Cs2BiOF5 (space group I4mm, tetragonal), constrained to the Cs2SbOF5 lattice
functional: HSEsol
calculated energy gap: 3.55 eV

MgNbZnNi (space group F-43m, cubic)
functional: GGA-PBEsol
c44: 80.17 GPa
ħω_p (directional average): 3.912 eV
orientation-averaged ρλ product: 11.85 10⁻¹⁶ Ω m²
ν_VRH: 0.321
aggregate compressional wave velocity VP: 5.519 km/s
transverse sound velocity vt of the polycrystalline aggregate: 2.833 km/s

SnTaNbO6 (space group Cm, monoclinic), under biaxial strain of +1% in the (001) plane, other dimensions fixed
functional: r²SCAN
E_strain: 2.198 meV atom⁻¹
mean in-plane stress σ∥ (positive = tensile): 2.358 GPa

Ga4BSb5 (space group R3m, rhombohedral), constrained to the Al4BSb5 lattice
functional: HSE
DOS within ~0.2 eV of EF: 0.024 states/eV per atom

beta-BaHfP2O8, +1.5% isotropic strain within the (0001) plane
functional: GGA-PBEsol
remark: without LO-TO splitting
highest-frequency Γ mode without LO–TO splitting: 1174 1/cm

Zr2Ag2GaAl (space group P-6m2, hexagonal)
functional: HSE
DOS within ~0.2 eV of EF: 0.677 states/eV per atom

Ga3BAsBi3 (space group Cm)
functional: LAK
remark: doubtful: it includes the strain energy of another functional's geometry
mixing energy relative to Ga4AsBi3 and B4AsBi3 in the I-42m structure: 53.16 meV atom⁻¹

AgCuCdSiSe4 (space group I-4, tetragonal), uniaxial [110] strain of +1.2%
functional: SevenNet-0 (machine-learned potential)
remark: without LO-TO splitting
highest-frequency Γ mode without LO–TO splitting: 363 1/cm

GeSi5 (space group I-4m2, tetragonal), uniaxial [110] strain of -2%
functional: GGA-PBEsol
remark: without LO-TO splitting
highest-frequency Γ mode without LO–TO splitting: 500 1/cm

CdSnSSe (space group R-3m)
functional: GGA-PBEsol
K0: 67 GPa

ZrPdGe2 (space group P4/nmm, tetragonal), constrained to the ZrAuGe2 lattice
functional: GGA-PBEsol
electron-phonon resistivity at 300 K: 42.5 μΩ cm

SnGe3SeTe3 (space group Pm, monoclinic)
functional: HSE
calculated energy gap: 0.70 eV

Ta2VN3 (space group Cm, monoclinic), constrained to the Ta2NbN3 lattice
functional: GGA-PBEsol
DOS within ~0.2 eV of EF: 0.081 states/eV per atom

NaCdSb (space group P63/mmc)
functional: r²SCAN
calculated smallest direct gap: 0.436 eV

YCuOS (space group P4/nmm), at 5 GPa
functional: Hartree-Fock
cell volume per atom: 16.3 Å³ per atom

Pb2CdSnSe4 (space group R3m, rhombohedral)
functional: PET-OMat-S (machine-learned potential)
lowest zone-centre optic mode frequency (negative when imaginary): 29.16 1/cm

PbZn3S2Te2 (space group R3m, rhombohedral)
functional: GGA-PBEsol
DOS within ~0.2 eV of EF: 0.230 states/eV per atom

HfTiZnGa (space group I-4m2, tetragonal)
functional: PET-OMAD-S (machine-learned potential)
remark: without LO-TO splitting
highest-frequency Γ mode without LO–TO splitting: 239 1/cm

LaPbSbO6 (space group P312, trigonal)
functional: r²SCAN
calculated energy gap: 2.73 eV

NiPd5In2Sn4 (space group Immm)
functional: r²SCAN
volumetric mass density: 9.023 g/cm^3
nearest-neighbor distance averaged over all atoms: 2.707 Å
cell length a: 5.624 Å
b lattice parameter: 8.786 Å
c: 9.648 Å
avg. distance from Ni to its 10 NNs: 2.733 Å

Co8SiGe (space group P4/m)
functional: r²SCAN
magnetic moment per atom: 1.31 μB/atom

SrCu2Te2 (space group I4/mmm, tetragonal), +2.4% axial strain along [100] at fixed cross-section
functional: GGA-PBEsol
E_strain: 4.157 meV atom⁻¹
applied uniaxial stress (σ > 0 for tension): 2.410 GPa

YTiN2 (space group R-3m, rhombohedral)
functional: DFT-LDA
DOS within ~0.2 eV of EF: 0.308 states/eV per atom
mean Fermi speed: 6.107 10⁵ m/s

Al2GaAsP2 (space group I-4m2, tetragonal)
functional: GFN1-xTB (tight binding)
frequency of the highest optical mode at Γ in the computed cell: 400.1 1/cm